First-principles data

Compound & Symmetry & Case & Method & Result \\
\hline
NbTa & P4/mmm & - & SCAN & volume 18.2 Å³/atom \\
In$_2$GaAlO$_6$ & P$\bar{6}$m2 & - & SevenNet-l3i5 (machine-learned potential) & lowest optical phonon at the zone centre (negative if imaginary) 85.59 cm⁻¹ \\
Pb2HfZrO6 & R3m & -1.2% biaxial strain in the (11-20) plane & DFT-PBE & electron effective mass 0.35 m_e \\
FePtPdNi & R3m & biaxially strained by -1% in the (10$\bar{1}$0) plane & PET-OMat-S (machine-learned potential) & volume 13.5 Å³/atom \\